First-principles data

According to TASK, C_O defect near the interface between amorphous SiO₂ and the amorphous InGaZnO₄ beneath it (4.0 Å into the a-InGaZnO₄ from interface 1) (remark: one site in one model; one charge is only metastable; the glass itself may hold the carrier; includes a wider rearrangement of the stack; an unsure charge correction; the same calculation in HSE06 missed its lab check) has a transition level above valence band of amorphous InGaZnO4 (+6/+5) of 3.15 eV and a transition level above valence band of amorphous InGaZnO4 (+5/+4) of -0.14 eV.